reaction AlH3(PH3)(g) + e⁻ → AlH3⁻(g) + PH3⁺(g) + e⁻
functional: CCSD(T)//ωB97X-D3(BJ)
remark: not checked against measurements
thermochemical threshold at 0 K: 9.99 eV

gas-phase dissociative electron attachment e⁻ + IrCp(C2H4)(CO) → IrCp(CO)⁻ + C2H4
functional: PBE0-D3(BJ)//ωB97X-D3(BJ)
remark: not checked against measurements
thermochemical threshold at 0 K: 1.15 eV